Simulation summary

r2SCAN gives CuBeGaSe3 (space group C2221) a bulk modulus of 73 GPa.
r2SCAN+rVV10 gives the (211) facet of cubic perovskite barium titanium oxide (remark: may be polar) a surface energy of 2.44 J/m².